a-HfO2 slab with 6.7 surface OH per nm², reaction O-[C4H12NSi]* + MoO2Cl2 → O-MoOCl2(O[C4H12NSi])* at a full inhibitor layer of bis(dimethylamino)dimethylsilane (bound by SiMe2(NMe2)2 + H* → SiC4H12N* + C2H7N; 1.7 per nm²), 1.19 nm² cell by rev-vdW-DF2//r2SCAN+rVV10 (remark: not checked against measurements; an unconfirmed saddle; one patch of a glass that a learned potential made) → TS energy relative to separated reactants 0.93 eV, activation energy E_a referenced to the adsorbed state 2.29 eV
clean TiN(100), reaction [C2H2N3]* + Mo(CO)6 → [C2H2N3]Mo(CO)5* + CO at a full inhibitor layer of 1,2,4-triazole (bound by triazole → C2H2N3* + ½ H2; 5.6 per nm²), less one molecule per cell,, 1.78 nm² cell, gas at 10 Pa by transition-state theory on rev-vdW-DF2//r2SCAN+rVV10 (remark: not checked against measurements; from a constrained structure, not a true saddle; with estimated vibrations) → Arrhenius activation energy at 250 °C, relative to the adsorbed state 1.33 eV, log10 of the forward rate constant from the adsorbed state (s⁻¹) at 250 °C -2.2, log10 of the reverse rate constant in s⁻¹ at 250 °C 5.2, base-10 logarithm of the reactive sticking coefficient, 250 °C -13.4
clean (110) surface of tungsten, reaction C8H17S* → C8H17* + S* at a full inhibitor layer of 1-octanethiol (bound by OctSH → C8H17S* + ½ H2; 6.1 per nm²), 1.48 nm² cell by transition-state theory on r2SCAN+rVV10 (remark: this method missed its lab check on layers' densities and losses; the products may lie far above their lowest places; with estimated vibrations) → log10 of the reverse rate constant in s⁻¹ at 250 °C 9.1
clean (0001) surface of ruthenium, tricarbonyl(trimethylenemethane)ruthenium adsorbed on a full inhibitor layer of butyltrihydroxysilane (bound by Si(nBu)(OH)3 → SiC4H11O3* + ½ H2; 5.1 per nm²), 1.57 nm² cell by r2SCAN+rVV10 → minimum O(molecule)–H(inhibitor) distance 2.65 angstrom, height of the precursor Ru atom above the topmost heavy atom of the undisturbed layer 2.0 angstrom, total Bader charge of the adsorbed molecule -0.01 e
clean (111) surface of copper, reaction [C6H6N]* + Ru(EtCp)(NC4H4) → EtCp* + [C6H6N]Ru(NC4H4) (Ru(EtCp)(NC4H4) = (ethylcyclopentadienyl)(pyrrolyl)ruthenium) at a full inhibitor layer of aniline (bound by aniline → C6H6N* + ½ H2; 5.4 per nm²), 1.48 nm² cell by r2SCAN+rVV10 (remark: not checked against measurements; a surface atom is drawn up, over an unknown barrier) → reaction energy from the separated reactants to the separated products 4.77 eV
amorphous SiO2 with 4.1 OH per nm², reaction O-H* + Ir(MeCp)(chd) → O-Ir(MeCp)(chd·H)* (Ir(MeCp)(chd) = (1,3-cyclohexadiene)(methylcyclopentadienyl)iridium) at a full inhibitor layer of (dimethylamino)trimethylsilane (bound by SiMe3(NMe2) + H* → SiC3H9* + C2H7N; 2.8 per nm²), 1.45 nm² cell by optB88-vdW//r2SCAN+rVV10 (remark: not checked against measurements; from a constrained structure, not a true saddle; one patch of a glass that a learned potential made; the slab has a lower form) → TS energy relative to separated reactants 4.72 eV, activation energy E_a referenced to the adsorbed state 5.56 eV, increase in TS energy caused by the inhibitor, relative to the uninhibited surface, each at its best site 5.01 eV